{"compound": "Na3Ag2AuF6", "space_group": "C2/m", "method": "r2SCAN meta-GGA", "static dielectric constant ε_0": 5.4}
{"compound": "AsB₂P", "space_group": "I4̄2d", "method": "r2SCAN+D3(BJ)", "static dielectric constant ε_0": 9.2}